First-principles data

At the r²SCAN+rVV10 level, the etch step (*O)3Si(OH) + HF(g) + NH3(g) → (*O)2SiF(OH) + *OH + NH3(g) (HF breaking the Si-O back bond, with NH3 as the proton's relay) on α-quartz SiO2(10-10) with 7.6 vicinal silanols per nm² (computational cell spanning 1.31 nm² in the surface plane) (remark: not checked against measurements) shows a co-adsorption energy of both molecules before reaction (negative if bound) of -1.41 eV, a reaction energy (from the separated reactants to the separated products) of 0.29 eV, a reaction energy (from the separated reactants to the separated products, at the best site found) of -0.46 eV and a reaction energy (from the separated reactants to the adsorbed products, before desorption) of -0.27 eV. At the rev-vdW-DF2//r²SCAN+rVV10 level, the etch step (*Si)(*SiH)2SiF + HF(g) + HF(g) → (*Si)(*SiH)SiF2 + *SiH2 + HF(g) (HF breaking the Si-Si chain bond, with a second HF as the proton's relay) on Si(110), with one H on each top Si atom (1.25 nm² cell) (remark: not checked against measurements) shows a co-adsorption energy of both molecules before reaction (negative if bound) of -0.68 eV, a reaction energy (from the separated reactants to the separated products) of -0.27 eV, a reaction energy (from the separated reactants to the adsorbed products, before desorption) of -0.52 eV and a desorption energy of the gaseous product of 0.25 eV. According to HSE06-D3(BJ)//r²SCAN+rVV10, the etch step (*N)2(*NH)SiH + HF(g) + H2O(g) → (*N)2(*NH)SiF + H2(g) + H2O(g) (HF replacing H, with H2O as the proton's relay) on β-Si3N4(0001) with 6.0 Si-H and 6.0 NH per nm² (simulation cell with a 1.50 nm² cross-section parallel to the surface) (remark: not checked against measurements) has a co-adsorption energy of both molecules before reaction (negative if bound) of -0.94 eV, a reaction energy (from the separated reactants to the separated products) of -1.43 eV, a reaction energy (from the separated reactants to the adsorbed products, before desorption) of -1.82 eV and a desorption energy of both gaseous products of 0.39 eV.